Computed values

orthorhombic Sn3Ge3Se3TeS2 (space group Amm2, no. 38) was studied in DFT (PBE) (remark: doubtful: it includes the strain energy of another functional's geometry), where its SnGeSeTe–SnGeSeS mixing energy (Amm2 endmembers as reference) equals 7.647 meV per atom.